Simulation summary

Q: What does MACE-MPA-0 (machine-learned potential) give for RuPtCuAl [Pmmm] (remark: doubtful: the cell and its end members may not have kept one structure)?
A: The energy relative to the composition-weighted average of Pt2CuAl and Ru2CuAl in their P4/mmm forms is -14.91 meV per atom.

Q: What does r2SCAN give for Al2Cu2PtRu3 [Fmmm] (remark: doubtful: the cell and its end members may not have kept one structure)?
A: The energy relative to the composition-weighted average of Pt2CuAl and Ru2CuAl in their P4/mmm forms is 15.80 meV per atom.